{"compound": "β-lithium ferrophosphate", "system": "T = 300 K", "method": "r²SCAN+U", "frequency below which heat is carried (50%) [cm-1]": 92, "frequency below which heat is carried (90%) [cm-1]": 204}
{"compound": "O₇PVZn₂", "space_group": "Cm", "system": "holes", "method": "r²SCAN + spin-orbit coupling", "Seebeck coefficient at 300 K (doping 1e+18 per cm³) [μV/K]": 587, "Seebeck coefficient at 300 K (doping 1e+19 per cm³) [μV/K]": 389, "Seebeck coefficient at 300 K (doping 1e+20 per cm³) [μV/K]": 198, "Seebeck coefficient at 300 K (doping 1e+21 per cm³) [μV/K]": 57}